We ran harmonic transition-state theory on optB88-vdW//rev-vdW-DF2 on the surface reaction H2O(ads) + Cl(ads) → HCl(ads) + OH(ads) on Si-terminated PtSi(011) (lattice parameters b < a < c) (remark: the same calculation in rev-vdW-DF2 missed its lab check on barriers) and found that its log10 of the reverse rate constant in s⁻¹ at 300 °C, per site at unit coverages is 11.3.